DFT results

Crystal; Symmetry; Case; Theory; Remark; Result; measured
LaKAs; #44; pressure: 6 GPa; revTPSS; -; computed band gap 0.0 eV; -
B1 TaC; -; (001) biaxial strain, ε = +1.6%; DFT (PBEsol); -; "density of states within about 0.2 eV of the Fermi energy 0.315 states/eV per atom; ⟨vF⟩ 9.533 10⁵ m/s; average in-plane normal stress (+ tensile, − compressive) 13.04 GPa"; -
FeSbSe; #14; -; DFT (r2SCAN); -; "length of lattice vector a 6.202 Å; lattice parameter b 6.096 Å; unit-cell edge length c 6.210 Å; mass density 7.909 g/cm3; average nearest-neighbour interatomic distance 2.397 Å; conventional unit-cell parameter β 113.4 degrees"; density = 7.65 g/cm³ (arsenopyrite type, 298 K, X-ray density)
Co4WHf5; #123; -; PET-OMat-S (machine-learned potential); -; "second-order elastic constant C44 59.38 GPa; Poisson's ratio (Hill) 0.329; polycrystalline longitudinal elastic wave velocity vl 4.159 km/s; aggregate shear-wave velocity VS 2.101 km/s; Debye characteristic temperature from elastic data 276.6 K"; -
A15 AuNb3; -; (001) biaxial strain, ε = -2.4%; BEEF-vdW; -; "density of states within about 0.2 eV of the Fermi energy 1.428 states/eV per atom; ΔE vs. the undeformed cell 25.91 meV/atom; average in-plane normal stress (+ tensile, − compressive) -9.827 GPa"; -
In2Co3Pd2; #12; -; DFT (PBEsol); -; atomic volume 14 A^3/atom; -
ZrMg2GeO6; #146; -; hybrid DFT (HSE06); doubtful; reciprocal of the direction-averaged inverse hole effective mass 2.464 m0; -
Al2Li3La; #191; +1% [11-20] uniaxial strain, lateral dimensions fixed; sX-LDA; -; computed band gap 0.0 eV; -